{"compound": "low-density amorphous InGaZnO4 (5.53 g/cm³)", "system": "O atom (bonded to 1 In and 2 Ga; 2.72 Å from the defect) at an O vacancy holding one H (charge -1; as H on metal; the missing O was bonded to 2 In, 1 Ga and 1 Zn; nearest metals Zn at 1.9 Å, Ga at 2.0 Å, In at 2.6 Å, In at 2.8 Å and Ga at 3.2 Å)", "method": "r²SCAN", "remark": "such values missed their lab check; a learned potential made the glass; metals trap two of the electrons, and in HSE06 such forms are almost never as stable as charge +1", "nuclear quadrupole coupling constant C_Q of ¹⁷O [MHz]": 5.39, "electric field gradient asymmetry parameter": 0.40}
{"compound": "In2O3 with an amorphous structure", "system": "O atom (bonded to 3 In; 3.45 Å from the defect) at an O vacancy holding two H (charge +2; as one H on metal and a hydroxyl; the missing O was bonded to 4 In; nearest metals In at 2.1 Å, In at 2.5 Å, In at 2.8 Å, In at 2.9 Å and In at 3.5 Å)", "method": "r²SCAN", "remark": "such values missed their lab check; a learned potential made the glass", "nuclear quadrupole coupling constant C_Q of ¹⁷O [MHz]": 4.87, "electric field gradient asymmetry parameter": 0.36}